Simulation summary

Within DFT-PBE, HfSnSiGeO8 (Cm, No. 8) is found to have a highest zone-centre vibration of the computed cell of 797.8 cm⁻¹.

Al3P2Sb (I-4m2, No. 119) was studied in DFT-PBEsol, where its highest zone-centre vibration of the computed cell equals 410.7 cm⁻¹.